Calculated properties

Task: estimate the PBEsol result for the Sr2CaAu(100) surface [Pnma] (11.9 Å film).
Answer: DOS within ~0.2 eV of EF 0.889 states/eV per atom

Task: estimate the HSE06 result for La2CuAl6Si4 [R-3m].
Answer: calculated energy band gap 0.00 eV

Task: estimate the r²SCAN+rVV10 result for neutral Rh on the Ta site (RhTa) in TaRu2Rh [P4/mmm] (32-atom cell).
Answer: DOS within ~0.4 eV of EF 0.894 states/eV per atom

Task: estimate the r2SCAN result for a neutral missing Mg atom (VMg) in Mg3Zn4O7 [R3] (28-atom cell).
Answer: average outward breathing displacement of the defect's nearest neighbours 0.222 Å and displacement d_max of the most displaced host atom 0.227 Å

Q: What does TASK give for CaHg2 [P6/mmm]?
A: The DOS within ~0.2 eV of EF is 0.390 states/eV per atom and the mean Fermi velocity ⟨vF⟩ is 6.936 10⁵ m/s.

Q: What does HSE06 give for a neutral missing S atom (VS) in LiAg2SbS4 [I-4] (32-atom cell, from the pure elements) (remark: doubtful: it includes the strain energy of another functional's geometry)?
A: The E_form is 0.62 eV.

Q: What does HSE06 give for lithium titanium pyrophosphate [P2_1] (remark: doubtful)?
A: The calculated maximum gap around the Fermi energy is 3.174 eV.

Task: estimate the PBEsol result for the VCo2Si3(11-20) surface [R3m] (7.5 Å film).
Answer: DOS within ~0.2 eV of EF 0.676 states/eV per atom

Task: estimate the r2SCAN result for Ta6WCo5 [Immm] (remark: not the ground state).
Answer: total magnetic moment per atom 0.71 Bohr magnetons per atom

Q: What does r²SCAN+rVV10 give for a neutral Ru vacancy in RuAsO4 [I41md] (24-atom cell, from the pure elements) (remark: doubtful: it includes the strain energy of another functional's geometry)?
A: The E_form is 3.65 eV.

Q: What does BLYP give for NaLiScSbS4 [P2/m]?
A: The calculated energy band gap is 1.64 eV.

Task: estimate the r2SCAN result for the RuInO4(010) surface [P2/c] (11.4 Å film) (remark: not the ground state; doubtful: two programs disagree under PBEsol).
Answer: maximum site-projected spin moment 1.649 μ_B

Task: estimate the PET-OMat-S (machine-learned potential) result for a S dopant on a P site (SP) (site 2 of 5) in In6P5As [Pm] (1 in 10).
Answer: ΔE_sub -0.39 eV

Task: estimate the PBEsol result for Zr2PdAl [P4/mmm] (remark: doubtful).
Answer: mean Fermi velocity ⟨vF⟩ 3.386 10⁵ m/s

Q: What does optB88-vdW give for the (010) surface of CuBiS2 [Fdd2] (9.7 Å film) (remark: doubtful: the cells may differ in a second way, such as a distortion that only some of them made, so their differences needn't come from the stated change)?
A: The calculated energy band gap is 0.90 eV.
As measured, bulk CuBiS2 (Pnma) has a band gap of 1.65 eV.

Q: What does PBEsol give for Ba2N2At [C2/c]?
A: The ΔEf is -1.09 eV per atom.

Q: What does HSE06 give for the NaCdAs(001) surface [Pnma] (16.0 Å film)?
A: The calculated minimum direct band gap is 0.402 eV.

Q: What does PBEsol give for a film, in (110) orientation, of gallium nitride (about 8 Å thick, with Al for the outermost Ga)?
A: The WF is 4.54 eV.

Task: estimate the PBEsol result for a Sr dopant on a Ba site (SrBa) in BaMg2Ga6 [Immm] (1 in 4).
Answer: ΔE_sub 0.13 eV

Q: What does r2SCAN give for the Ni2CuIn(100) surface [I4/mmm] (3.8 Å film)?
A: The mean nearest-neighbour distance is 2.462 Å, the slab thickness d between the centres of the outermost atoms is 2.632 Å and the shortest interatomic distance is 2.414 Å.

Q: What does LDA give for the IrCo4Al5(110) surface [P4/mmm] (8.1 Å film)?
A: The calculated energy band gap is 0.00 eV.

Q: What does PBEsol give for a film, in (001) orientation, of Hf2PtAu (about 13 Å thick (on the ordered crystal's own axes), with Sc for the outermost Hf)?
A: The DOS within ~0.2 eV of EF is 0.583 states/eV per atom.

Task: estimate the PBEsol result for Cl substituting for O (site 1 of 3) in Ca2Co3O8 [C2/m] (1 in 16).
Answer: ΔE_sub 1.71 eV

Q: What does r²SCAN+D3(BJ)-ATM give for SrTiVO5 [C2/c]?
A: The DOS within ~0.4 eV of EF is 0.215 states/eV per atom, the DOS spin polarization near EF is 88.46 % and the maximum site-projected spin moment is 0.703 μ_B.